| compound | case | functional | remark | C_Q(¹⁷O) [MHz] |
|---|---|---|---|---|
| low-density amorphous InGaZnO4 (4.75 g/cm³) | O atom (bonded to 1 In and 3 Zn; 3.38 Å from the defect) at interstitial H (charge +1; as a hydroxyl; nearest metals In at 2.6 Å, In at 2.7 Å, Zn at 3.0 Å, Zn at 3.6 Å and Zn at 3.8 Å) | LAK on r2SCAN geometries | such values missed their lab check; a learned potential made the glass | -3.14 |